Computed values

halite-type Al$_{0.83}$Sc$_{0.17}$N with gallium replacing 50% of the host cations (0 GPa, Ga$_{24}$Al$_{16}$Sc$_8$N$_{48}$ quasirandom supercell, single configuration) was studied in DFT (LDA) (remark: the same calculation in r2SCAN+rVV10 missed its lab check), where its total energy difference with respect to the wurtzite phase equals 406.4 meV per formula unit.
planar-constrained hexagonal h-GaN with 16.7% of the cations replaced by Ca and 16.7% by Si (0 GPa, Ga$_{32}$Ca$_8$Si$_8$N$_{48}$ quasirandom supercell, single configuration) was studied in DFT (LDA) (remark: not checked against measurements), where its total energy difference with respect to the wurtzite phase equals 388.1 meV per formula unit.
Within DFT (LDA), halite-type Al$_{0.67}$Sc$_{0.33}$N with gallium replacing 33.3% of the host cations (0 GPa, Sc$_{16}$Al$_{16}$Ga$_{16}$N$_{48}$ quasirandom supercell, single configuration) (remark: the same calculation in r2SCAN+rVV10 missed its lab check) is found to have a total energy difference with respect to the wurtzite phase of 171.6 meV per formula unit.
Within DFT (LDA), cubic zinc-blende GaN with 33.3% of the cations substituted by In (0 GPa, Ga$_{32}$In$_{16}$N$_{48}$ quasirandom supercell, single configuration) (remark: not checked against measurements) is found to have a total energy difference with respect to the wurtzite phase of 8.0 meV per formula unit.
Within DFT (LDA), cubic zinc-blende AlN with 4.17% of the cations substituted by Y (0 GPa, Al$_{46}$Y$_2$N$_{48}$ quasirandom supercell, single configuration) (remark: not checked against measurements) is found to have a total energy difference with respect to the wurtzite phase of 52.7 meV per formula unit.
Within HSE06 on r2SCAN+rVV10 geometries, rock salt AlN with Hf on 4.17% of the cation sites and C on 4.17% of the anion sites (stress-free, one quasi-random Al46Hf2C2N46 cell) (remark: the same calculation in r2SCAN+rVV10 missed its lab check) is found to have a total energy difference with respect to the wurtzite phase of 293.2 meV per formula unit.
Zn/Ti co-doped rocksalt AlN with 16.7% Zn and 16.7% Ti on the cation sites (0 GPa, Al$_{32}$Zn$_8$Ti$_8$N$_{48}$ quasirandom supercell, single configuration) was studied in DFT (LDA) (remark: the same calculation in r2SCAN+rVV10 missed its lab check), where its total energy difference with respect to the wurtzite phase equals 156.4 meV per formula unit.
layered hexagonal (held flat) AlN with Lu on 4.17% of the cation sites (stress-free, one quasi-random Al46Lu2N48 cell) was studied in DFT (PBEsol) (remark: not checked against measurements), where its total energy difference with respect to the wurtzite phase equals 176.6 meV per formula unit.
Within DFT (r2SCAN), Zn/Zr co-doped rocksalt AlN with 25% Zn and 25% Zr on the cation sites (0 GPa, Al$_{24}$Zn$_{12}$Zr$_{12}$N$_{48}$ quasirandom supercell, single configuration) (remark: the same calculation in r2SCAN+rVV10 missed its lab check) is found to have a total energy difference with respect to the wurtzite phase of 258.3 meV per formula unit.
Ca/V co-doped rocksalt AlN with 33.3% Ca and 16.7% V on the cation sites (0 GPa, Al$_{24}$Ca$_{16}$V$_8$N$_{48}$ quasirandom supercell, single configuration) was studied in r2SCAN+rVV10 (remark: this method missed its lab check), where its total energy difference with respect to the wurtzite phase equals 103.4 meV per formula unit.
Within DFT (LDA), Mg+Si co-substituted GaN in the zinc blende structure (cation site fractions: Mg 4.17%, Si 4.17%) (0 GPa, Ga$_{44}$Mg$_2$Si$_2$N$_{48}$ quasirandom supercell, single configuration) (remark: not checked against measurements) is found to have a total energy difference with respect to the wurtzite phase of 18.3 meV per formula unit.
cubic zinc-blende Al$_{0.83}$Sc$_{0.17}$N with 12.5% of the cations substituted by Lu (0 GPa, Al$_{34}$Sc$_8$Lu$_6$N$_{48}$ quasirandom supercell, single configuration) was studied in DFT (r2SCAN) (remark: not checked against measurements), where its total energy difference with respect to the wurtzite phase equals 101.1 meV per formula unit.
layered hexagonal (held flat) Al0.75Sc0.25N with Be on 4.17% of the cation sites and O on 4.17% of the anion sites (stress-free, one quasi-random Al34Sc12Be2N46O2 cell) was studied in r2SCAN+rVV10 (remark: not checked against measurements), where its total energy difference with respect to the wurtzite phase equals 121.9 meV per formula unit.
layered h-Al$_{0.75}$Sc$_{0.25}$N (constrained flat) with 18.8 cat.% Zn and charge-compensating nitrogen vacancies (6.25% of N sites) (0 GPa, Al$_{27}$Sc$_{12}$Zn$_9$N$_{45}$ quasirandom supercell, single configuration) was studied in r2SCAN+rVV10 (remark: not checked against measurements), where its total energy difference with respect to the wurtzite phase equals 44.9 meV per formula unit.
layered hexagonal Al$_{0.75}$Sc$_{0.25}$N doped with 12.5 cat% Y, held flat (0 GPa, Al$_{30}$Sc$_{12}$Y$_6$N$_{48}$ quasirandom supercell, single configuration) was studied in DFT (LDA) (remark: not checked against measurements), where its total energy difference with respect to the wurtzite phase equals 71.3 meV per formula unit.
Within DFT (LDA), Zn+Ti co-substituted AlN in the zinc blende structure (cation site fractions: Zn 4.17%, Ti 4.17%) (0 GPa, Al$_{44}$Zn$_2$Ti$_2$N$_{48}$ quasirandom supercell, single configuration) (remark: not checked against measurements) is found to have a total energy difference with respect to the wurtzite phase of 51.7 meV per formula unit.